{"compound": "yttrium scandium aluminum nitride Y2ScAlN4", "space_group": "No. 10", "method": "PBEsol", "compression modulus [GPa]": 189}